Calculated properties

[r2SCAN+rVV10 shifted to the HSE06 gap] PaOSCl in R3m, #160: long-wavelength index of refraction = 2.48, optical permittivity ε_opt = 6.13, refractive index at a wavelength of 589 nm = 2.70, long-wavelength Δn = 0.264, birefringence Δn at 589 nm = 0.353, Abbe no. = 7.2
[r2SCAN shifted to the HSE06 gap] Cu₅AgF₁₂ in P1̄, #2: long-wavelength index of refraction = 1.76, optical permittivity ε_opt = 3.10, refractive index at a wavelength of 589 nm = 1.86, long-wavelength Δn = 0.217, birefringence Δn at 589 nm = 0.280, Abbe no. = 6.5